Simulation summary

Crystal; Space group; System; Method; Remark; Result
thermal ALD of Mo on Mo(110) from MoO2Br2, then NH3, then H2; -; doses: 10 Pa for 2 s then 100 Pa for 10 s then 100 Pa for 10 s, with 5 s purges; a mean-field microkinetic model on optB88-vdW//rev-vdW-DF2 (worse than guessing on published processes); "this model missed its lab check; saturation is unsure, as dense layers rebuild the surface; no growth of Mo, with solid MoN favoured; that may be false, as this functional puts deposition too far uphill"; "net growth per cycle (GPC) of Mo at 100 °C 0.00 atoms/nm²; net growth per cycle (GPC) of Mo at 200 °C 0.00 atoms/nm²; net growth per cycle (GPC) of Mo at 300 °C 0.00 atoms/nm²"
aqueous MoO₂(OH)-OMoO₂OH + OH⁻ reaction (Mo–O cleavage, MoO₃ cluster model); -; 3 further explicit waters, etchant at 1 mol/L, hydrolysis; ωB97M-V/C-PCM//B3LYP-D4; "this method missed its lab check; the metal has fewer neighbors than in many solids, so may react far more easily than its film; the metal may hold too few waters; ωB97M-V's barriers on metals are below measured ones; forms with a further bridge, which can be much lower, were left out"; "maximum Gibbs energy rise from the reactants or any minimum to a later transition state at 25 °C 20.9 kJ mol⁻¹; log10 k (Eyring, per bond, k in s⁻¹, 25 °C, 1 M etchant) 9.1"
a regular Hf-O bond near the interface of monoclinic HfO2(001) on amorphous SiO2; -; 0.3 Å into the monoclinic HfO2 from interface 1, total charge 0, reaction: Hf-O + H2O → Hf-OH + H-O; r2SCAN+rVV10; "one path at one site in one model; not checked against measurements"; "activation energy of the forward reaction 1.49 eV; Ea,rev 0.87 eV; reaction energy 0.62 eV"
Ir(CH₃C(CH₂)CH₃)(CO)₃ on the mixed Al/Ir termination of IrAl(110); -; -; rev-vdW-DF2; -; "net Bader charge of the adsorbate -1.05 e; adsorbate-induced work function change, one adsorbate per 1.79 nm² -0.19 eV; top harmonic vibrational frequency of the adsorbed species 3116 cm-1"
rhombohedral BaTiO₃; R3m; C_O defect, with the pure elements as reservoirs; rev-vdW-DF2 with HSE06 band edges; "an unsure finite-size correction; not checked against measurements"; "defect formation energy at mid-gap 5.11 eV; q minimizing the formation energy E_f(q) at EF = Eg/2 above the VBM 6 e"
hydrogenated amorphous silicon carbide (SiC:H) with 42% H (modelled as Si40C44H60); -; reaction Si-Si + HF → Si-F + H-Si of one molecule with one Si-Si bond, at one 2.21 Å bond picked as typical, with the attacked Si bonded to 1 H, 2 C and 1 Si, and the leaving Si to 3 C and 1 Si at angles of 88°, 100° and 115° to the bond; r2SCAN+rVV10; the glass is a bond-switching model; zero-point vibrational energy correction for the pre-reactive complex with respect to the separated molecule and glass 0.06 eV
fluorinated monoclinic HfO2(001), with 7.6 bridging F per nm²; -; Cl atom (bonded to Mo, and to Hf of the surface) of intact adsorbed MoO2Cl2, coverage 0.95 per nm²; HSE06 ΔSCF on r2SCAN+rVV10 geometries; "not checked against measurements; one of several forms of this termination; the surface is metastable, as it has a lower form; partly dissociated, with a bond stretched by over 18%"; Cl 2p3/2 CLS vs. Mo-bonded Cl in gas-phase MoO₂Cl₂ -2.08 eV
H atom transfer from adsorbed CH₃NH₂ to the Al-terminated Al₃Ta(110) surface, leaving CH₃NH*; -; -; harmonic transition-state theory on optB88-vdW//rev-vdW-DF2; "the same calculation in rev-vdW-DF2 missed its lab check on barriers; a lower minimum than the products' lies just after the saddle"; common logarithm of the rate constant of the back reaction in s⁻¹ per site, at 300 °C and unit coverages 1.6
amorphous TiO₂ with 4.1 OH/nm²; -; "reaction O-H* + Ru(tmm)(CO)3 → O-Ru(CO)3(tmm·H)* (Ru(tmm)(CO)3 = tricarbonyl(trimethylenemethane)ruthenium) at a full inhibitor layer of butanethiol (bound by BuSH + OH* → C4H9S* + H2O; 2.7 per nm²), 1.46 nm² cell, gas at 10 Pa"; transition-state theory on optB88-vdW//r2SCAN+rVV10; "not checked against measurements; a higher saddle may lie on the way; a surface atom is drawn up, over an unknown barrier; an unconfirmed saddle; one patch of a glass that a learned potential made; with estimated vibrations"; lg(k/s⁻¹) for the reaction starting from the adsorbed state, 250 °C -3.5
zinc-blende Ge₀.₅Si₀.₅; -; Ru_Si defect, ordered model, neutral, 1e20 defects/cm³; r2SCAN + T-matrix and Boltzmann transport; "this method missed its lab check; the real, disordered material conducts heat much less well"; "drop in κ_lat at T = 300 K 57 %; Δ(1/κ) at 300 K 10 m K/kW"
TaCl₅ + SiH₃N(CH₃)₂ → Ta(N(CH₃)₂)Cl₄ + SiH₃Cl (ligand exchange, gas phase); -; -; ωB97M-V//ωB97X-D3(BJ); -; "Eckart tunneling coefficient of the highest-lying transition state at 100 °C 1; Eckart tunneling coefficient of the highest-lying transition state at 200 °C 1; Eckart tunneling coefficient of the highest-lying transition state at 300 °C 1; Eckart tunneling coefficient of the highest-lying transition state at 400 °C 1"
wurtzite GaN with 16.7% Sc on the cation sublattice; -; (0001) film at +2% biaxial strain, one quasi-random Ga40Sc8N48 cell, uniform polarization reversal through the layered hexagonal structure; r2SCAN+rVV10; -; "V/N_cation at the transition state 22.49 Å^3; axial ratio c/a of the saddle-point configuration 1.445; theoretical electronic band gap (at the transition state) 2.2 eV"
F_O in amorphous In-Ga-Zn-O (In:Ga:Zn = 2:3:1); -; at an O site originally bonded to Ga at 1.86 Å, In at 2.05 Å, Ga at 2.23 Å, Fermi level at the conduction band minimum, against ½F2 and ½O2; HSE06 (relaxed in HSE06); "a learned potential made the glass; not checked against measurements; one site in one model; may include the glass's own relaxation"; "E_form, charge state +1 -0.50 eV; E_form, charge state -1 -0.36 eV"
Ga-doped polar orthorhombic Hf₀.₅Zr₀.₅O₂ (Pca2₁) with Ga on 12.5% of cation sites and charge-compensating vacancies on 3.12% of O sites; -; (001) film at -2% biaxial strain, one quasi-random Hf14Zr14Ga4O62 cell, single domain, axis 1 the long one and 3 along the polarization as counted from fluorite; DFT (PBEsol); not checked against measurements; effective piezoelectric coefficient d33,f of a clamped film along the film normal -3.01 pm/V
the gas-phase dissociation GaH2(PH3)⁺ → GaH(PH3)⁺ + H; -; -; ωB97M-V//ωB97X-D3(BJ); not checked against measurements; ΔE_diss(0 K) 3.31 eV
TaP; I4₁md; freestanding 1.14-nm-thick (001)-oriented thin film, 8 atomic layers, unlike faces with the top one Ta-terminated; RPBE on rescaled r2SCAN geometries; not checked against measurements; "energy per atom relative to the bulk crystal at 0 K 0.398 eV per atom; excess energy per unit nominal surface area at 0 K 2.27 J/m^2"
CH3C adsorbed on Si-terminated hexagonal MoSi2(10-11); -; -; optB88-vdW//rev-vdW-DF2; the same calculation in rev-vdW-DF2 missed its lab check; ΔEf [CH₄(g)/H₂(g) reference] 1.65 eV
α-cristobalite SiO₂(101) with 4.9 Q³ silanols/nm²; -; "N atom (in C6H18N3Si; bonded to 2 C and Si; accepting an H bond from O) of the adsorbed product of the step O-H* + SiH(NMe2)3 → O-Si(NMe2)3* + H2, coverage 0.61 per nm²"; r2SCAN on r2SCAN+rVV10 geometries; the product may have lower forms; "ground-state q_Bader(N) -1.51 e; N Bader charge (core-hole state, incl. hole charge) -1.32 e; change in adsorbate Bader electron population from the ground state to the core-hole state (overestimates electron transfer) 0.12"
dissociation step *Ti(HCl)(NH₂) → *Ti(NH₂) + *HCl on the (100) facet of TiN terminated by both N and Ti; -; -; harmonic transition-state theory on rev-vdW-DF2; "this method missed its lab check on barriers; freeing the products takes more than this barrier; a reactant or product has no intact minimum"; "log10 of the rate constant of the forward reaction in s⁻¹ at 200 °C 7.4; log10 of the rate constant of the forward reaction in s⁻¹ at 300 °C 8.4; log10 of the rate constant of the forward reaction in s⁻¹ at 400 °C 9.1"
InGaZnO₄ in a low-density amorphous state at 4.75 g/cm³; -; "Ga atom (bonded to 4 O; 3.59 Å from the defect) at interstitial H (charge -1; as H on metal; nearest metals Ga at 1.6 Å, Ga at 3.3 Å, Zn at 3.5 Å, Zn at 3.5 Å and Ga at 3.6 Å)"; DFT (r2SCAN); "not checked against measurements; a learned potential made the glass; usually not the lowest form at this charge; includes a lasting rearrangement of the glass; without the cell's charged background, about 0.2 eV higher per unit of positive charge; with the core hole its sign may differ"; "Ga 1s binding energy shift without final-state effects, relative to the Ga average in the defect-free film 0.26 eV; ΔEB(Ga 1s, initial state) with respect to the same site in the defect-free cell 0.00 eV"
amorphous In-Zn oxide (In:Zn = 1:5); -; "H atom (of a hydroxyl; nearest O at 0.968 and 2.65 Å; its O has Zn at 1.98 Å (which has 4 O), Zn at 2.00 Å (4 O), Zn at 2.13 Å (4 O)) at interstitial H (charge +1; as a hydroxyl; nearest metals Zn at 2.5 Å, Zn at 2.5 Å, Zn at 2.6 Å, Zn at 2.7 Å and Zn at 2.8 Å)"; HSE06 on r2SCAN geometries; "such values missed their lab check, which had only other elements; a learned potential made the glass; includes a lasting rearrangement of the glass"; "²H NMR quadrupolar coupling parameter C_Q 0.301 MHz; ηQ 0.02"
bare RuAl (110) substrate; -; "Cl atom (in Cl2Sn; bonded to Sn) of reacted SnCl4 (split into Cl2Sn (on Ru) and 2 × Cl (on Al and Ru)), coverage 1.00 per nm²"; r2SCAN+rVV10; other products may be lower; "Cl–Sn bond length 2.36 angstrom; vertical offset Δz from the highest non-H atom of the pre-adsorption surface 4.2 angstrom"
bare Ru(0001); -; ordered monolayer of the phosphonic acid C4H11O3P (R-PO(OH)2 → RPO3* + H2, R = butyl), 3.97 molecules per nm², 1 per cell; rev-vdW-DF2; "this kind of calculation missed its lab check; such tilts were far too large"; tail tilt angle θ from the surface normal 46 deg
an adlayer of SiH on Co(0001); -; 0.85 nm² cell; optB88-vdW//rev-vdW-DF2; "not checked against measurements; lies above a mixture of thinner and denser layers in rev-vdW-DF2"; "average formation energy per adsorbate with respect to SiH₄ and H₂ gases, 4.7 adsorbates/nm² -1.07 eV; average formation energy per adsorbate with respect to SiH₄ and H₂ gases, 7.1 adsorbates/nm² -1.08 eV; average formation energy per adsorbate with respect to SiH₄ and H₂ gases, 10.6 adsorbates/nm² -0.98 eV; average formation energy per adsorbate with respect to SiH₄ and H₂ gases, 16.5 adsorbates/nm² -0.36 eV"